{"formula": "AlH(CH2CHCH2)* → AlH* + CH2CHCH2* on Al-terminated Ni2Al3(10-11)", "xc": "rev-vdW-DF2", "remark": "the saddle has no imaginary mode on a rigid slab; the barrier may be too low, as DFT didn't follow the whole path; the barrier may be far too high, as the path may not begin at the reactant's lowest pose", "Al-C distance in the transition state (breaking bond) [Å]": 2.85, "net Bader charge on the adsorbate in the transition state [e]": -1.04, "zero-point correction to the forward barrier [eV]": 0.01}
{"formula": "hydroxylated monoclinic ZrO2 (-111) facet with 4.5 μ-OH groups per nm²", "case": "Hf atom (bonded to 4 Br, and to 2 O of the surface) of intact adsorbed HfBr4, θ = 0.75 nm⁻²", "xc": "HSE06 ΔSCF on r2SCAN+rVV10 geometries", "remark": "not checked against measurements; a bond of the surface opens; less sure for a transition metal in a compound", "core-level Hf 4f7/2 binding-energy shift (relative to Hf bonded to 4 Br in gaseous HfBr4) [eV]": -2.28}